Simulation summary

bare Ge(111)-(2×2) surface with adatoms, reaction SbCl3(g) → SbCl2* + Cl* (dissociative adsorption; SbCl2 goes to the Ge rest atom and Cl to the Ge adatom) at an adatom and the nearest rest atom (bare Ge and bare Ge), A = 1.66 nm² per surface cell | rev-vdW-DF2//r²SCAN+rVV10 (remark: not checked against measurements) | E_ads of the unreacted molecule (negative = bound): -0.74 eV | energy of reaction, from isolated reactants to product: -1.38 eV